Computed values

crystal & case & theory & mean Born effective charge of Mg [e] & mean Born effective charge of Hf [e] & mean Born effective charge of Zr [e] & mean Born effective charge of O [e] \\
\hline
monoclinic P21/c Hf$_{0.5}$Zr$_{0.5}$O$_{2}$ with 3.12% cation-site Mg doping and 1.56% of O sites vacant for charge compensation & epitaxially strained to the (001) plane of the polar phase at +2% biaxial strain, in its own lowest-energy orientation, single Zr$_{16}$Hf$_{15}$MgO$_{63}$ SQS & r²SCAN+rVV10 & 2.26 & 5.15 & 5.23 & -2.59 \\